First-principles data

| Crystal | System | Functional | Remark | Net Bader charge on the adsorbate [e] | Work function change on adsorption [eV] | Highest harmonic wavenumber of the adsorbate [cm-1] |
|---|---|---|---|---|---|---|
| CH2OH on the hfac-covered Rh(211) surface (1.7 hfac nm⁻²) | 1.78 nm² cell, hfac: hexafluoroacetylacetonate | rev-vdW-DF2 | the layer has a lower arrangement that the search missed; the search may have missed a lower arrangement of the layer | 0.00 | -0.23 | 3554 |
| C2H4(ads) on N-precovered Ir(111) with an N areal density of 5.8 × 10^14 cm⁻² | lateral cell area: 1.03 nm² | rev-vdW-DF2 | - | -0.05 | -0.39 | 3047 |
| MoH2(EtCp)2 adsorbed on Mo(110) precovered with 1.7 (EtCp) per nm² | lateral cell area: 1.75 nm² | rev-vdW-DF2 | an adsorbate's ring lies on the surface, and has nearly left its metal | -1.72 | -0.25 | 3172 |